DFT results

PBEsol run on monoclinic Co2 Mo1 Ta1 [P2_1/m, No. 11] finished: cell volume per atom = 13 A^3/atom
r²SCAN run on tetragonal Co4 In1 Pt5 [P4/mmm, No. 123] finished: cell volume per atom = 14 A^3/atom
r2SCAN+rVV10 run on monoclinic Cr1 O6 Pd2 [C2/m, No. 12], spins alternating (010) planes finished: cell volume per atom = 11 A^3/atom
PET-OMat-S (machine-learned potential) run on orthorhombic Mg3 Te4 Y1 [Cmmm, No. 65] finished: cell volume per atom = 28 A^3/atom